Calculated properties

When the reaction HfCp2Cl2 → C10H9Cl2Hf* + H* (by C-H scission; HfCp2Cl2 = dichlorobis(cyclopentadienyl)hafnium) on clean Pt(111) surface (in-plane cell area 1.07 nm²) is calculated with r²SCAN+rVV10 (remark: this method missed its lab check on barriers; a lower path may exist; a lower, reacted state exists; its electronic state is in doubt), the activation energy from the adsorbed state is 0.44 eV.
When an ordered monolayer of the thiol C10H5F17S (R-SH → RS* + ½ H2, R = 1H,1H,2H,2H-perfluorodecyl) on bare Au(111) surface (surface density 3.43 molecules per nm², 1 in each cell) is calculated with BEEF-vdW on rev-vdW-DF2 geometries (remark: not checked against measurements; without the herringbone reconstruction), the work function of the bare surface is 5.37 eV.
We ran ωB97M-V//ωB97X-D3(BJ) on gaseous LaClI (name: chloroiodolanthanum) (remark: not checked against measurements) and found that its adiabatic IP is 5.90 eV.
We ran r²SCAN+rVV10 on Ce-doped monoclinic Hf₀.₅Zr₀.₅O₂ (P21/c) with 12.5% of cation sites substituted (0% biaxial strain relative to the polar phase's (001) plane, lowest-energy orientation for this phase, one Hf₁₄Zr₁₄Ce₄O₆₄ SQS cell) (remark: not checked against measurements) and found that its pseudocubic short-axis length is 5.093 Å, its intermediate edge length of the pseudocubic cell is 5.289 Å and its largest of the three pseudocubic cell lengths is 5.307 Å.
We ran r²SCAN+rVV10 on a near-interface As dangling bond back-bonded to three Ga atoms in HfO₂/GaAs(110) (1.2 Å into the GaAs from interface 2, the lower (110) face of GaAs against HfO2, total charge 0, reaction: As• + H2 → As-H + H) (remark: one path at one site in one model; the released atom ends up bonded, not free; not checked against measurements) and found that its Ea (forward) is 0.75 eV, its energy of the transition state relative to the final state is 0.77 eV and its reaction energy (negative = exothermic) is -0.02 eV.
We ran r²SCAN+rVV10 on wurtzite AlN co-doped with Mg (16.7% of cation sites) and Zr (16.7% of cation sites) ((0001)-oriented film at -1% biaxial strain, single Al₃₂Mg₈Zr₈N₄₈ special quasirandom structure) (remark: not checked against measurements) and found that its c-axis longitudinal acoustic velocity with piezoelectric stiffening is 8.91 km/s.
When TaH* dissociation to Ta* and H* on the Si-terminated TaSi₂(101̄2) surface is calculated with harmonic transition-state theory on r²SCAN+rVV10//rev-vdW-DF2 (remark: the same calculation in rev-vdW-DF2 missed its lab check on barriers; the surface itself rearranges), the log10 k_fwd (s⁻¹) at 200 °C is 7.4, the log10 k_fwd (s⁻¹) at 300 °C is 8.4 and the log10 k_fwd (s⁻¹) at 400 °C is 9.1.
When an O vacancy in amorphous Ga2O3 (mean over sites) is calculated with DD-PBE0 (remark: a learned potential made the glass; not checked against measurements; in r2SCAN it would probably ionise first at most sites; a larger cell would probably lower r2SCAN's barrier at most sites), the lowest single-step vacancy migration energy, charge state 0 is 2.07 eV.
We ran transition-state theory on HSE06-D3(BJ)//r²SCAN+rVV10 on the reaction Hf(NMe2)4 → HfC8H24N4(H2)* (in which the surface's O-H bond parts, with what it took from the surface in brackets; Hf(NMe2)4 = tetrakis(dimethylamido)hafnium) at a full inhibitor layer of acetic acid (bound by AcOH + OH* → C2H3O2* + H2O; 3.4 per nm²), less one molecule per cell, on amorphous WO₃ with 4.1 OH/nm² (model of the native oxide on W) (surface cell area 1.46 nm², p = 10 Pa) (remark: not checked against measurements; one patch of a glass that a learned potential made; with estimated vibrations) and found that its log10 of net reaction events per site per second at 150 °C, disregarding competing reactions is 0.6, its log10 of net reaction events per site per second at 250 °C, disregarding competing reactions is -0.5 and its log10 of net reaction events per site per second at 350 °C, disregarding competing reactions is -1.3.
When the reaction Si-H + NH3 → Si-NH2 + H2 of one molecule with one Si-H bond in Si₃₆N₂₂C₂₈H₅₄ model of a-SiCN:H at 39 at% H (at one 1.49 Å bond picked as typical, with the attacked Si bonded to 1 H and 3 C, and the leaving H to 1 Si, in the product) is calculated with r²SCAN+rVV10 (remark: the glass is a bond-switching model), the Bader atomic charge Q of the attacked silicon centre is 2.87 e and the AIM charge on the nitrogen atom from the reactant molecule is -1.59 e.
When a single H atom trapped in an O vacancy in low-density amorphous InGaZnO₄ (5.24 g cm⁻³) (Ga–H configuration (1.58 Å), 2.77 Å between H and the closest O, charge state q = +1) is calculated with r²SCAN (remark: a learned potential made the glass; this method's wavenumbers just missed their lab check), the highest harmonic vibrational frequency of H is 1842 cm^-1 and the Bader charge of the hydrogen atom is -0.40 e.
When P6_3mc GaN with a substitutional Cd_Ga concentration of 6.1×10²⁰ cm⁻³ (1.39% of Ga sites) (periodic dopants in charge state q = 0, undoped lattice parameters from r2SCAN, w/o SOC) is calculated with TASK on r²SCAN geometries (remark: not checked against measurements; its carriers are neither clearly free nor bound), the CBM shift upon doping, with host-core alignment is 0.020 eV, the spectral weight retained by the conduction band edge is 100 %, the Cd character at the bottom of the conduction band is 0.7 % and the CBM exchange splitting ΔEex (minority − majority) is 0.005 eV.